Calculated properties

* InGaZnO4 (amorphous, low density, 5.53 g/cm³), O atom (bonded to 2 Ga and 1 Zn; 3.17 Å from the defect) (the lower in coupling of 2 such) at an O vacancy (charge +2; the missing O was bonded to 1 In and 2 Ga; nearest metals In at 2.3 Å, Ga at 2.5 Å, Zn at 2.9 Å, Ga at 3.1 Å and Ga at 3.5 Å): DFT (r2SCAN) (remark: such values missed their lab check; a learned potential made the glass) ¹⁷O QCC (C_Q) 5.19 MHz, EFG asymmetry parameter η 0.80
* α-cristobalite SiO2(101) slab bearing 4.9 single silanols (≡Si-OH) per square nanometer of surface, band of the symmetric Si-Cl stretch of Cl bonded to Si (mixed with the skeletal bend at Si bonded to C, two Cl and O; one mode per cell) at the reacting site after the step O-H* + Si(nPr)Cl3 → O-Si(nPr)Cl2* + HCl, cell area 1.6 nm²: DFT (PBEsol) (remark: not checked against measurements; the product may have lower forms; rough, from few k-points) absolute IR intensity A per cell (E ∥ surface, both directions summed) 110 km/mol